First-principles data

At the HSE06 level, Cd(Ag) in AgInSn2 [#123] (1 out of 9) (remark: doubtful) shows a DOS within ~0.4 eV of EF of 0.350 states/eV per atom.